According to r2SCAN, for the best-conducting or the mean polarisation, Pa2Fe3Co (space group P63/mmc) (remark: above a zero of ε1 at 0.43 eV that is too damped to count) has an energy of the lowest plasmon for the best-conducting or the mean polarisation of 15.37 eV.
At the DFT-PBEsol level, CaGeSi4 (space group P-3m1) shows a bulk modulus of 72 GPa.